DFT results

NbGeC2 (space group P3m1) / PBEsol / electronic DOS in a window of about ±0.4 eV centered on the Fermi energy 0.226 states/eV per atom
MnCoSi (space group P63/mmc) / PBEsol / density ρ 7.157 g/cm3 / mean NN distance 2.333 angstrom / lattice parameter a 3.930 angstrom / unit-cell edge length c 4.925 angstrom / mean distance between the silicon site and the 11 closest atoms 2.475 angstrom [measured: a = 4.03, c = 5.29 Å (hexagonal Ni2In type, 1273 K)]
orthorhombic KScZr2O6 (space group Amm2), fixed KScTi2O6 cell / r2SCAN / mean NN distance 2.002 angstrom / mean distance between the zirconium site and the 6 closest atoms 1.989 angstrom
cubic TaWCo4 (space group F-43m), in the ferromagnetic phase / LDA / electronic DOS in a window of about ±0.2 eV centered on the Fermi energy 1.729 states/eV per atom / maximum spin magnetic moment on a single atom 0.000 μB
orthorhombic MnFePd3Ni3 (space group Pmmm), under 3 GPa / BLYP / electronic DOS in a window of about ±0.2 eV centered on the Fermi energy 0.678 states/eV per atom / spin polarisation near the Fermi level -40.82 % / maximum spin magnetic moment on a single atom 3.615 μB
orthorhombic LaTiNO2 (space group Pmma), under 10 GPa / PBE / V/N 12 Å³ per atom
rutile (TiO2), uniaxial [001] strain of +1% / LDA / E_strain 1.231 meV/atom / uniaxial stress (+ tensile, − compressive) 3.998 GPa
ScInN2 (space group R-3m) / PET-OMAD-S+D3(BJ) (machine-learned potential) / incompressibility 202 GPa